First-principles data

crystal & case & method & remark & result \\
\hline
amorphous Al2O3 with 7.2 OH per nm² & full inhibitor layer of pentanenitrile (bound by BuCN + H* → C5H10N*), 1.11 nm² cell, 4.5 molecules per nm² & r2SCAN+rVV10 & one patch of a glass that a learned potential made; sensitive to the site; the slab has a lower form; this layer may not form & E$_{HOMO}$ − E$_{vac}$ of the slab -5.87 eV; slab CBM vs. vacuum -1.90 eV \\
initially clean m-ZrO$_2$(-111) after O → 2 F exchange at 0.8 O sites per nm² & 1.33 nm² surface cell & HSE06//r2SCAN+rVV10 & - & HOMO level of the slab relative to vacuum -7.62 eV; LUMO level of the slab relative to vacuum -2.42 eV \\
(2×1)-reconstructed Si(100) surface with each dimer atom capped by a single Cl & etch step (*Si)2(*SiCl)SnCl + HCl(g) → (*Si)2SnCl2 + *SiHCl (HCl breaking the Sn-Si dimer bond; Sn in place of the reacting Si atom), 1.18 nm² surface cell & r2SCAN+rVV10 & its k-points omit Γ, so the gap may be too wide & E$_{HOMO}$ (slab, before reaction, vs. vacuum) -6.24 eV; lowest unoccupied level of the slab relative to the vacuum level before reaction -4.77 eV \\
bare β-Si3N4(0001) & reaction ZnEt2 → ZnEt* + Et* (dissociative adsorption), 1.50 nm² supercell & r2SCAN+rVV10 & - & pre-reaction HOMO level of the slab relative to E$_{vac}$ -6.21 eV; slab LUMO energy relative to vacuum before the reaction step -3.33 eV; change in the cell's outward dipole (with the products adsorbed, from the surface before the step) 0.25 e Å \\
bare siloxane-terminated α-quartz SiO$_2$(0001) & reaction H2S → SH* + H* (dissociative adsorption), 1.44 nm² supercell & r2SCAN+rVV10 & one edge is a state of the slab's back & pre-reaction HOMO level of the slab relative to E$_{vac}$ -8.78 eV; slab LUMO energy relative to vacuum before the reaction step -2.26 eV \\
initially bare wurtzite ZnO(10-10), after replacing 4.5 O per nm² by 2 Br each & 1.34 nm² cell & HSE06//r2SCAN+rVV10 & a rebuilt layer, which a real surface needn't reach & HOMO level of the slab relative to vacuum -6.99 eV; LUMO level of the slab relative to vacuum -4.81 eV \\
Si0.5Ge0.5(100)-(2×1), with one H on each dimer atom, after adsorbing 0.8 HCl per nm² & 1.23 nm² cell & HSE06//r2SCAN+rVV10 & a rebuilt layer, which a real surface needn't reach; one random arrangement of the alloy; r2SCAN+rVV10 missed its lab check on level shifts & HOMO level of the slab relative to vacuum -5.47 eV; LUMO level of the slab relative to vacuum -3.58 eV \\
clean InP(110) & reaction SiH4(g) → SiH3* + H* (dissociative adsorption; SiH3 goes to the P atom and H to the In atom) at two bonded surface atoms (bare In and bare P), 1.47 nm² cell & r2SCAN+rVV10 & its k-points omit Γ, so the gap may be too wide & pre-reaction HOMO level of the slab relative to E$_{vac}$ -5.61 eV; slab LUMO energy relative to vacuum before the reaction step -3.66 eV \\
AlN(10-10), with one NH2 on each top Al and one H on each top N & etch step *Al + *NH2 + HF(g) + HF(g) → *Al-F + HF(g) + NH3(g) (HF turning NH2 into NH3, with a second HF as the proton's relay), 0.93 nm² cell & r2SCAN+rVV10 & - & E$_{HOMO}$ (slab, before reaction, vs. vacuum) -5.28 eV; lowest unoccupied level of the slab relative to the vacuum level before reaction -1.14 eV; slab HOMO energy vs. vacuum after reaction, with any gas-phase product removed -5.56 eV; vacuum-referenced energy of the slab's lowest unoccupied state after reaction and desorption of any volatile product -1.39 eV \\
initially clean diamond(100)-(2×1) with symmetric dimers after adsorption of 15.8 H atoms per nm² & 1.01 nm² surface cell & r2SCAN+rVV10 & r2SCAN+rVV10's magnetism here may be an artefact; this method missed its lab check on level shifts & HOMO level of the slab relative to vacuum -4.39 eV; LUMO level of the slab relative to vacuum -0.44 eV \\
uncovered GaN (10-10) crystal face & etch step HF(g) → F (on 1 Ga) + H (on 1 N) (HF splitting its H-F bond, starting over Ga and N), 0.99 nm² surface cell & r2SCAN+rVV10 & - & E$_{HOMO}$ (slab, before reaction, vs. vacuum) -5.88 eV; lowest unoccupied level of the slab relative to the vacuum level before reaction -3.96 eV; Δμ$_z$ per cell (surface with adsorbed products − initial surface, z pointing out of the surface) -0.25 e Å \\
initially clean Ge(100)-p(2×2) with buckled dimers after adsorption of 3.1 Cl atoms per nm² & 1.28 nm² surface cell & r2SCAN+rVV10 & this method missed its lab check on level shifts & HOMO level of the slab relative to vacuum -5.89 eV; LUMO level of the slab relative to vacuum -5.15 eV \\
monolayer MoS2, with one top S in 16 missing & etch step SOCl2(g) → Cl (on 3 Mo) + SOCl (near the surface, with no covalent bond to it) (SOCl2 breaking its S-Cl bond), 1.40 nm² surface cell & r2SCAN+rVV10 & its k-points omit Γ, so the gap may be too wide & E$_{HOMO}$ (slab, before reaction, vs. vacuum) -6.07 eV; lowest unoccupied level of the slab relative to the vacuum level before reaction -4.85 eV \\
amorphous HfO$_2$ surface with an OH density of 6.7 nm⁻² & inhibitor layer of trimethoxy(propyl)silane (bound by Si(nPr)(OMe)3 + H* → SiC5H13O2* + CH4O), A = 1.19 nm², θ = 0.8 molecules nm⁻² & r2SCAN+rVV10 & one patch of a glass that a learned potential made & E$_{HOMO}$ − E$_{vac}$ of the slab -5.46 eV; slab CBM vs. vacuum -1.18 eV \\
Cu$_2$O(100) with a bridging OH density of 5.6 nm⁻², as a model of the native oxide on Cu & full inhibitor layer of (dimethylamino)trimethylsilane (bound by SiMe3(NMe2) + H* → SiC3H9* + C2H7N), A = 1.43 nm², θ = 2.8 molecules nm⁻² & r2SCAN+rVV10 & - & E$_{HOMO}$ − E$_{vac}$ of the slab -3.82 eV; slab CBM vs. vacuum -2.66 eV \\
H-covered 4H-SiC(11-20) & neutral Sn atom on Si's site, 1.07 nm² cell & r2SCAN+rVV10 & its k-points omit Γ, so the gap may be too wide & highest occupied level of the slab (with Sn in the top atomic layer, relative to vacuum) -5.37 eV; lowest unoccupied level of the slab (with Sn in the top atomic layer, relative to vacuum) -1.84 eV; highest occupied level of the slab (with Sn in the second atomic layer, relative to vacuum) -5.40 eV; lowest unoccupied level of the slab (with Sn in the second atomic layer, relative to vacuum) -1.87 eV \\
(001) CuCl$_2$ surface & 1.67 nm² surface cell & r2SCAN+rVV10 & a lower magnetic state may exist & HOMO level of the slab relative to vacuum -7.12 eV; LUMO level of the slab relative to vacuum -6.25 eV \\
fluorine-modified bixbyite In$_2$O$_3$(111) with bridging fluorine at an areal density of 3.4 atoms/nm² & etch step *InF + *O + HF(g) + H2O(g) → *InF-F + *O-H + H2O(g) (HF splitting its H-F bond over InF and O, with H2O as the proton's relay), at a site with one In that starts bonded to O at 2.15, O at 2.16, O at 2.20, O at 2.25, O at 2.27 and F at 2.28 Å, 1.78 nm² cell & r2SCAN+rVV10 & - & E$_{HOMO}$ (slab, before reaction, vs. vacuum) -7.26 eV; lowest unoccupied level of the slab relative to the vacuum level before reaction -5.52 eV \\
H-covered diamond(111) & neutral Ge atom on C's site, 0.88 nm² supercell & r2SCAN+rVV10 & its k-points omit Γ, so the gap may be too wide & highest occupied level of the slab (with Ge in the eighth atomic layer, relative to vacuum) -3.58 eV; lowest unoccupied level of the slab (with Ge in the eighth atomic layer, relative to vacuum) -0.59 eV \\
OH-terminated amorphous InGaZnO$_4$ (6.9 OH nm⁻²) & reaction O-GaCl2* + H2O → O-GaCl(OH)* + HCl (co-reactant's ligand exchange; following O-H* + GaCl3 → O-GaCl2* + HCl; the grafted Ga is bonded to one O and one OH of the surface), 1.16 nm² supercell & r2SCAN+rVV10 & one patch of a glass that a learned potential made & energy of the slab's highest occupied state with respect to vacuum after reaction and desorption of any gaseous byproduct -7.08 eV; vacuum-referenced LUMO level of the slab after the step and desorption of any gaseous product -4.90 eV; Δμ$_z$ per cell (z outward, surface after the step minus surface before, any gaseous product removed) 0.22 e Å \\
initially bare anatase TiO2(101), after adsorbing 3.4 HCl per nm² & 1.16 nm² cell & HSE06//r2SCAN+rVV10 & - & HOMO level of the slab relative to vacuum -8.66 eV; LUMO level of the slab relative to vacuum -5.29 eV \\
amorphous WO$_3$ slab with a surface OH density of 4.1 per nm², modeling the native oxide on tungsten & full inhibitor layer of acetic acid (bound by AcOH + OH* → C2H3O2* + H2O), A = 1.46 nm², θ = 3.4 molecules nm⁻² & r2SCAN+rVV10 & another form might fill its gaps; one patch of a glass that a learned potential made & E$_{HOMO}$ − E$_{vac}$ of the slab -7.12 eV; slab CBM vs. vacuum -5.09 eV \\